First-principles data

r2SCAN gives Sc16MnCu32Ga15 in #229 a cell volume per atom of 14.4 Å³/atom.
r²SCAN+rVV10 predicts that Au3In20VSe32 in #8 has a cell volume per atom of 28.3 Å³/atom.